Simulation summary

intermetallic Ag₅Al₇ [P2/m, No. 10], neutral Ag-on-Al antisite (Ag(Al)) (next to 2 Ag and 10 Al), 24-atom supercell, Al-rich conditions by HSE06 (remark: doubtful: it includes the strain energy of another functional's geometry) → formation energy 0.01 eV
BaPdRhGe₂ (barium palladium rhodium germanide) [I4̄m2, No. 119], neutral Rh vacancy (V(Rh)), 25-atom simulation cell, with respect to the elemental phases by r²SCAN → formation energy 1.67 eV
ScIn₂N₃ (scandium indium nitride) [Immm, No. 71], neutral In vacancy (V(In)), 30-atom simulation cell, with respect to the elemental phases by r²SCAN → formation energy 4.90 eV
NbNiSi₂ (niobium nickel silicide) [P4/nmm, No. 129], neutral Si vacancy (V(Si)) (8-fold site), 32-atom simulation cell, with respect to the elemental phases by PET-OMat-S (machine-learned potential) → formation energy 2.10 eV
TiNb₄WC₄ (titanium niobium tungsten carbide) [P1̄, No. 2], neutral Nb vacancy (V(Nb)) (site 1 of 2), 30-atom simulation cell, with respect to the elemental phases by r²SCAN+SOC (remark: doubtful: it includes the strain energy of another functional's geometry) → formation energy 4.25 eV
Zr3PdNiCuAl3 [P-6], neutral Pd-on-Al antisite, 27-atom cell, from the pure elements by PBEsol → formation energy 0.33 eV
intermetallic Pt₄Cu₃Sn [I4/mmm, No. 139], neutral interstitial N (Nᵢ), 32-atom simulation cell, with respect to the elemental phases by PBEsol → formation energy 3.05 eV
Sc₂Rh₄Cu₂B (scandium rhodium copper boride) [I4/mmm, No. 139], neutral Sc-on-Rh antisite (Sc(Rh)), 36-atom simulation cell, with respect to the elemental phases by HSE06 (remark: doubtful: it includes the strain energy of another functional's geometry) → formation energy 1.61 eV
intermetallic HfPd₁₄Ag [P4/mmm, No. 123], neutral Pd vacancy (V(Pd)) (site 1 of 5), 32-atom simulation cell, with respect to the elemental phases by PBEsol → formation energy 1.75 eV
orthorhombic LaYbO₃ [Pnma, No. 62], neutral O vacancy (V(O)) (4-fold site), 40-atom simulation cell, with respect to the elemental phases by PBEsol (remark: doubtful) → formation energy 3.09 eV
intermetallic MnFe₂CoNi₈ [P4/mmm, No. 123], neutral Ni vacancy (V(Ni)) (site 1 of 3), 48-atom simulation cell, with respect to the elemental phases by SevenNet-l3i5 (machine-learned potential) → formation energy 1.15 eV
YAlN₂ (yttrium aluminum nitride) [P4̄m2, No. 115], neutral Al-on-Y antisite (Al(Y)), 32-atom simulation cell, with respect to the elemental phases by MACE-MPA-0 (machine-learned potential) → formation energy -0.24 eV
IrB3 [P-6m2], neutral Ir vacancy, 72-atom cell, Ir-rich by LAK (remark: doubtful: it includes the strain energy of another functional's geometry) → formation energy -0.23 eV
intermetallic SrMg₂ScAu₄ [R3̄m, No. 166], neutral Au-on-Mg antisite (Au(Mg)), 32-atom simulation cell, with respect to the elemental phases by LDA (remark: doubtful: it includes the strain energy of another functional's geometry) → formation energy 0.58 eV
CaPtPdAl2 [P4/nmm], neutral Ca vacancy, 40-atom cell, from the pure elements by optB86b-vdW (remark: doubtful: it includes the strain energy of another functional's geometry) → formation energy 3.25 eV
RbNaIrF₆ (rubidium sodium iridium fluoride) [P312, No. 149], neutral interstitial Li (Liᵢ), 27-atom simulation cell, with respect to the elemental phases by PBEsol → formation energy -3.29 eV
Ni5GaSe2, neutral Se vacancy in a sheet, 32-atom cell, from the pure elements by SCAN+rVV10 (remark: doubtful: it includes the strain energy of another functional's geometry) → formation energy 2.86 eV
monoclinic V6C5 [C2/m], neutral C vacancy (site 1 of 3), 33-atom cell, C-rich by LDA (remark: doubtful: it includes the strain energy of another functional's geometry) → formation energy 1.87 eV
intermetallic Ta₄W₃Ru [Pmmm, No. 47], neutral interstitial N (Nᵢ), 32-atom simulation cell, with respect to the elemental phases by HSE06 (remark: doubtful: it includes the strain energy of another functional's geometry) → formation energy -0.78 eV
Ba3CaGa3 [P63/mmc], neutral Ca vacancy, 42-atom cell, from the pure elements by r²SCAN+SOC (remark: doubtful: it includes the strain energy of another functional's geometry) → formation energy 0.24 eV
In₄Ga₃AlP₈ (indium gallium aluminum phosphide) [Pm, No. 6], neutral Ga-on-P antisite (Ga(P)) (site 6 of 8), 32-atom simulation cell, with respect to the elemental phases by HSE06 (remark: doubtful: it includes the strain energy of another functional's geometry) → formation energy 3.24 eV
Co₆NiGe₄ (cobalt nickel germanide) [P3m1, No. 156], neutral Co vacancy (V(Co)) (site 1 of 6), 33-atom simulation cell, with respect to the elemental phases by PET-OMat-S (machine-learned potential) → formation energy 0.76 eV
intermetallic TiWMn₄ [F4̄3m, No. 216], neutral Ti vacancy (V(Ti)), 24-atom simulation cell, with respect to the elemental phases by LDA (remark: doubtful: it includes the strain energy of another functional's geometry) → formation energy 4.19 eV
Ta₂CN [Cmc2₁, No. 36], neutral Ta vacancy (V(Ta)), 32-atom simulation cell, with respect to the elemental phases by r²SCAN-L (remark: doubtful: it includes the strain energy of another functional's geometry) → formation energy 3.78 eV